DD-r²SCAN run on cubic GaAs, (Si_As–Vac_As) defect complex, most favourable atomic arrangement for each defect charge (remark: the pair may not be bound) finished: trap level Et − Ev (0/−2) = 1.02 eV, pressure dependence of the (0/-2) level above EV, d(ET − EV)/dP = -51 meV/GPa, shift per unit pressure of the (0/-2) trap depth measured from the conduction band edge, EC − ET = 165 meV/GPa
DD-RSH-CAM run on Ge4Se3S in P-1, P on Ge's site, an ordered alloy, on the 2i site with 1 S + 2 Se neighbours at a mean 2.53 Å (remark: this method missed its lab check) finished: trap level Et − Ev (+1/−1) = 0.90 eV, trap depth Ec − Et (+1/−1) = 0.51 eV
DD-r²SCAN run on wurtzite GaN in P63mc, Ca on Ga's site next to a vacancy of Ga, net spin 1 μB at charge -1 and 2 μB at charge -2, in a metastable form at charge -1 (remark: may be a broken-symmetry spin state; one charge is never the lowest (negative U); the pair isn't bound at some charges) finished: trap level Et − Ev (−1/−2) = 1.93 eV, trap depth Ec − Et (−1/−2) = 1.76 eV
DD-r²SCAN run on cubic In2O3, Te_O, net spin moment: 1 μB for charge +3, 0 μB for charge +2, metastable defect configuration for charge +3 (remark: it has rearranged away from the named sites; one charge is never the lowest (negative U)) finished: trap level Et − Ev (+3/+2) = 1.19 eV, trap depth Ec − Et (+3/+2) = 2.33 eV
DD-r²SCAN run on bixbyite Y2O3, Cu_Y, Y site, CN = 6 (O), d_avg = 2.28 Å, M = 2 μB (q = +2), 1 μB (q = +1) (remark: the same atoms are lower as another defect; the host itself traps this carrier about as well) finished: trap level Et − Ev (+2/+1) = 1.18 eV, trap depth Ec − Et (+2/+1) = 5.64 eV
r2SCAN meta-GGA run on monoclinic Ga2O3, (Zn_Ga–Zn_Ga) defect complex, most favourable atomic arrangement for each defect charge (remark: the pair may not be bound; its two charges lie on unlike sites or axes; not checked against measurements) finished: trap level Et − Ev (−1/−2) = 0.99 eV, pressure dependence of the (-1/-2) level above EV, d(ET − EV)/dP = 1 meV/GPa, shift per unit pressure of the (-1/-2) trap depth measured from the conduction band edge, EC − ET = 44 meV/GPa
r2SCAN meta-GGA run on w-AlN, (Li_Al–Li_Al) defect complex, most favourable atomic arrangement for each defect charge (remark: the pair may not be bound; not checked against measurements) finished: trap level Et − Ev (−2/−3) = 1.72 eV, pressure dependence of the (-2/-3) level above EV, d(ET − EV)/dP = 4 meV/GPa, shift per unit pressure of the (-2/-3) trap depth measured from the conduction band edge, EC − ET = 38 meV/GPa
PBEsol on r²SCAN geometries run on interstitial Ti in fluorinated silica glass (SiOF) containing 7% F, mean over the most stable site of each cell (remark: not checked against measurements; the glass is a bond-switching model) finished: trap level Et − Ev (+3/+2) = 0.42 eV, trap level Et − Ev (+2/+1) = 2.25 eV, trap level Et − Ev (+1/0) = 4.07 eV
DD-RSH-CAM run on Zn2SnO4 in P4122, In on Sn's site (remark: a charge may not be stable; the host's gap may be too wide; this method missed its lab check) finished: trap level Et − Ev (0/−1) = 1.90 eV, trap depth Ec − Et (0/−1) = 2.88 eV
dielectric-dependent range-separated hybrid r²SCAN run on Pt_P point defect in unsupported 1L black phosphorus (remark: the same atoms are lower as another defect; such values missed their lab check) finished: trap level Et − Ev (+1/0) = 0.23 eV, trap depth Ec − Et (+1/0) = 1.92 eV, Fermi-level position of the +1/0 charge-state transition, with the vacuum level as zero = -5.53 eV, trap level Et − Ev (0/−1) = 1.19 eV, trap depth Ec − Et (0/−1) = 0.96 eV, Fermi-level position of the 0/-1 charge-state transition, with the vacuum level as zero = -4.57 eV
r²SCAN with HSE06 band edges run on ordered AlSb0.125As0.875 in #216, B_i, chemically ordered alloy (remark: a lower state may be missing; a charge may not be stable) finished: trap level Et − Ev (+1/0) = 1.28 eV, trap depth Ec − Et (+1/0) = 0.38 eV, trap level Et − Ev (0/−1) = 1.29 eV, trap depth Ec − Et (0/−1) = 0.36 eV
r²SCAN+rVV10 run on Fe adsorbed on free-standing single-layer h-BN (remark: such values missed their lab check) finished: trap level Et − Ev (+1/0) = 0.99 eV, Fermi-level position of the +1/0 charge-state transition, with the vacuum level as zero = -5.05 eV, trap level Et − Ev (0/−1) = 4.45 eV, Fermi-level position of the 0/-1 charge-state transition, with the vacuum level as zero = -1.60 eV
HSE06 hybrid DFT run on InGaZnO4 in P2/m, W on In's site next to interstitial O, with its cations ordered, on the In site with 6 O neighbours at a mean 2.19 Å, net spin 0 μB at charge +3 and 1 μB at charge +2, in a metastable form at charge +3 (remark: one charge is never the lowest (negative U)) finished: trap level Et − Ev (+3/+2) = 1.78 eV, trap depth Ec − Et (+3/+2) = 1.24 eV
DD-RSH-CAM run on rhombohedral InSe, Au_i (remark: a lower state may be missing; spin-orbit coupling matters here, and is left out; less sure for a partly filled d or f shell; this method missed its lab check) finished: trap level Et − Ev (+1/−1) = 1.29 eV, trap depth Ec − Et (+1/−1) = 0.16 eV
DD-r²SCAN run on beta-Si3N4 in P63/m, C on Si's site next to Hf on Si's site, net spin 1 μB at charge +1 and 0 μB at charge 0, in a metastable form at charge +1 finished: trap level Et − Ev (+1/0) = 0.79 eV, trap depth Ec − Et (+1/0) = 6.16 eV
DD-RSH-CAM run on GaAl3P4 in P-43m, interstitial B, an ordered alloy (remark: a lower state may be missing; this method missed its lab check) finished: trap level Et − Ev (+3/+1) = 0.55 eV, trap depth Ec − Et (+3/+1) = 1.91 eV